Ca1 Co2 O4 [Pnma], partner: Pd(001), face: (0 0 1) by r²SCAN+rVV10 -> r2SCAN+rVV10 work of adhesion Wad with Pd(001) 2.81 J/m^2